DFT results

PtHg (space group P4/mmm) was studied in optB86b-vdW, where its formation energy per atom equals 0.01 eV/atom.
Within DFT-r2SCAN, CeCu2Si2 (space group I4/mmm) is found to have a formation energy per atom of -0.61 eV/atom.
Within DFT (LDA), Ga₄Bi₂O₉ (space group Pbam, No. 55) is found to have a formation energy per atom of -1.95 eV/atom.
AgGaTe2 (space group I-42d) was studied in HSEsol, where its formation energy per atom equals -0.37 eV/atom. Experimentally, it has a formation enthalpy of -140.2 kJ/mol.